Computed values

We ran PBE on a two-dimensional (2D) nanosheet of WVSe4 and found that its ⟨dNN⟩ is 2.519 Å, its thickness d from the bottommost to the topmost atom is 3.284 Å, its lattice parameter a is 3.315 Å, its unit-cell parameter b is 5.792 Å and its average distance from the V site to its 6 nearest neighbors is 2.513 Å.

When a two-dimensional (2D) nanosheet of ZrTiSn2S8 (in-plane εxx = εyy = +1%) is calculated with PBE, the ⟨dNN⟩ is 2.520 Å, the thickness d from the bottommost to the topmost atom is 2.944 Å, the shortest center-to-vertex distance in the S coordination polyhedron is 2.463 Å and the maximum distance from S to its first-shell neighbors is 2.649 Å.

We ran LDA on Co2Al5 (C2/m) (+2.4% biaxial strain in the (100) plane, other dimensions held) and found that its ⟨dNN⟩ is 2.488 Å, its shortest center-to-vertex distance in the Co coordination polyhedron is 2.477 Å and its maximum distance from Co to its first-shell neighbors is 2.734 Å.

When a two-dimensional (2D) nanosheet of VWTe4 is calculated with PBEsol, the ⟨dNN⟩ is 2.671 Å, the thickness d from the bottommost to the topmost atom is 3.650 Å, the lattice parameter a is 3.483 Å, the unit-cell parameter b is 6.056 Å and the average distance from the V site to its 6 nearest neighbors is 2.670 Å.

When VCoSi (Pnma, no. 62) (-3% (100) biaxial strain, out-of-plane dimension fixed) is calculated with PBE, the ⟨dNN⟩ is 2.285 Å, the shortest center-to-vertex distance in the Co coordination polyhedron is 2.194 Å and the maximum distance from Co to its first-shell neighbors is 2.270 Å.

We ran PBEsol on a two-dimensional (2D) nanosheet of ZrSnSe4 (in-plane εxx = εyy = +0.8%) and found that its ⟨dNN⟩ is 2.689 Å, its thickness d from the bottommost to the topmost atom is 3.169 Å, its shortest center-to-vertex distance in the Se coordination polyhedron is 2.679 Å and its maximum distance from Se to its first-shell neighbors is 2.788 Å.

When SnSi4C3Ge2 (P3m1, no. 156) is calculated with PBEsol (remark: doubtful: the k-mesh, or the interpolation on it, may be too coarse), the ⟨dNN⟩ is 2.118 Å.

We ran PBE on VTaO4 (Cmmm) (on the lattice of CrTaO4) and found that its ⟨dNN⟩ is 1.994 Å and its average distance from the V site to its 6 nearest neighbors is 2.008 Å.

We ran PBEsol on Y2Re2AlSb (Amm2) (on the lattice of Y2Mn2AlSb) and found that its ⟨dNN⟩ is 2.708 Å and its average distance from the Re site to its 5 nearest neighbors is 2.622 Å.

We ran PBEsol on γ-GeTe (Pnma, no. 62) (remark: doubtful) and found that its ⟨dNN⟩ is 2.870 Å, its lattice parameter a is 7.291 Å and its smallest separation between any germanium atom and another atom is 2.870 Å.

We ran PBEsol on W4FeNiB4 (C2/m) (+3% biaxial strain in the (100) plane, other dimensions held) and found that its ⟨dNN⟩ is 2.122 Å, its shortest center-to-vertex distance in the Ni coordination polyhedron is 2.131 Å and its maximum distance from Ni to its first-shell neighbors is 2.131 Å.

When HfTaSi2 (Immm) (on the lattice of TiTaSi2) is calculated with PBEsol, the ⟨dNN⟩ is 2.566 Å and the average distance from the Hf site to its 12 nearest neighbors is 2.782 Å.

When WTiO4 (Pmmm, no. 47) (+3% (100) biaxial strain, out-of-plane dimension fixed) is calculated with r2SCAN, the ⟨dNN⟩ is 2.003 Å, the shortest center-to-vertex distance in the W coordination polyhedron is 1.992 Å and the maximum distance from W to its first-shell neighbors is 2.070 Å.

When PtGe2 (Pnnm, no. 58) ([010], [100] shear strain component = +1.5%) is calculated with PBE, the ⟨dNN⟩ is 2.532 Å, the shortest center-to-vertex distance in the Ge coordination polyhedron is 2.523 Å and the maximum distance from Ge to its first-shell neighbors is 2.575 Å.

We ran PBEsol on Al2PAs (R3m, no. 160) (-3.6% (11-20) biaxial strain, out-of-plane dimension fixed) and found that its ⟨dNN⟩ is 2.329 Å, its shortest center-to-vertex distance in the As coordination polyhedron is 2.370 Å and its maximum distance from As to its first-shell neighbors is 2.388 Å.

We ran PBEsol on GeO2 (Fddd, no. 70) (remark: doubtful) and found that its ⟨dNN⟩ is 1.731 Å, its unit-cell parameter b is 10.16 Å and its average distance from the Ge site to its 4 nearest neighbors is 1.736 Å.

When Cd2Zn3O5 (Imm2, no. 44) (lattice parameters set to Mg2Zn3O5 values) is calculated with r2SCAN, the ⟨dNN⟩ is 1.927 Å and the average distance from the Cd site to its 4 nearest neighbors is 2.110 Å.

When a two-dimensional (2D) nanosheet of W2MoS6 (in-plane εxx = εyy = -0.5%) is calculated with PBEsol, the ⟨dNN⟩ is 2.392 Å, the thickness d from the bottommost to the topmost atom is 3.146 Å, the shortest center-to-vertex distance in the S coordination polyhedron is 2.388 Å and the maximum distance from S to its first-shell neighbors is 2.398 Å.

We ran r2SCAN on RbAu5 (P6/mmm) (on the lattice of KAu5) and found that its ⟨dNN⟩ is 2.883 Å and its average distance from the Rb site to its 18 nearest neighbors is 3.537 Å.

When TaMoSe4 (P-6m2, no. 187) (-2.25% (0001) biaxial strain, out-of-plane dimension fixed) is calculated with PBE+D3(BJ), the ⟨dNN⟩ is 2.546 Å, the shortest center-to-vertex distance in the Ta coordination polyhedron is 2.566 Å and the maximum distance from Ta to its first-shell neighbors is 2.566 Å.

We ran PBEsol on MnHg (P4/mmm) (on the lattice of PdHg) and found that its ⟨dNN⟩ is 2.838 Å and its average distance from the Mn site to its 12 nearest neighbors is 2.900 Å.

We ran PBE on GaBiO4 (P3121, no. 152) (+3% (0001) biaxial strain, out-of-plane dimension fixed) and found that its ⟨dNN⟩ is 1.895 Å, its shortest center-to-vertex distance in the Bi coordination polyhedron is 2.027 Å and its maximum distance from Bi to its first-shell neighbors is 2.040 Å.

We ran PBE+D3(BJ) on HfZrTi2S8 (P3m1, no. 156) (+4.5% (0001) biaxial strain, out-of-plane dimension fixed) and found that its ⟨dNN⟩ is 2.521 Å, its shortest center-to-vertex distance in the S coordination polyhedron is 2.482 Å and its maximum distance from S to its first-shell neighbors is 2.563 Å.

When MnAu2 (I4/mmm, no. 139) (+3% (001) biaxial strain, out-of-plane dimension fixed) is calculated with PBEsol, the ⟨dNN⟩ is 2.809 Å and the shortest center-to-vertex distance in the Mn coordination polyhedron is 2.811 Å.

We ran PBEsol on a two-dimensional (2D) nanosheet of SbOBr (lattice parameters set to VOBr values) and found that its ⟨dNN⟩ is 2.399 Å, its thickness d from the bottommost to the topmost atom is 7.174 Å and its average distance from the Sb site to its 4 nearest neighbors is 2.238 Å.

We ran rev-vdW-DF2 on ScBN2 (P-6m2, no. 187) (lattice parameters set to AlBN2 values) and found that its ⟨dNN⟩ is 1.663 Å and its average distance from the Sc site to its 3 nearest neighbors is 1.663 Å.

We ran PBE on a two-dimensional (2D) nanosheet of ZrS2 (uniaxial Δa/a0 = +1.5%, with a the shortest lattice vector) and found that its ⟨dNN⟩ is 2.570 Å, its thickness d from the bottommost to the topmost atom is 2.878 Å, its shortest center-to-vertex distance in the Zr coordination polyhedron is 2.570 Å, its maximum distance from Zr to its first-shell neighbors is 2.583 Å and its in-plane lateral strain is -0.295 %.

We ran PBE on Mn2SiGe (P21, no. 4) ([100], [010] shear strain component = +3.38%) and found that its ⟨dNN⟩ is 2.329 Å, its shortest center-to-vertex distance in the Mn coordination polyhedron is 2.278 Å and its maximum distance from Mn to its first-shell neighbors is 2.912 Å.

We ran PBE+D3(BJ) on WSSe (P-6m2, no. 187) (lattice parameters set to ReSSe values) and found that its ⟨dNN⟩ is 2.460 Å and its average distance from the W site to its 6 nearest neighbors is 2.460 Å.

When LiGa2 (Fm-3m, no. 225) (lattice parameters set to AuGa2 values) is calculated with PBE, the ⟨dNN⟩ is 2.688 Å and the average distance from the Li site to its 8 nearest neighbors is 2.688 Å.

When Sn3GeSi2N8 (Imm2, no. 44) ([001], [010] shear strain component = +1.12%) is calculated with PBEsol, the ⟨dNN⟩ is 1.949 Å, the shortest center-to-vertex distance in the Sn coordination polyhedron is 2.015 Å and the maximum distance from Sn to its first-shell neighbors is 2.156 Å.

We ran r2SCAN on MgLu2O4 (I4/mmm) (on the lattice of MgLa2O4) and found that its ⟨dNN⟩ is 2.095 Å and its average distance from the Lu site to its 9 nearest neighbors is 2.651 Å.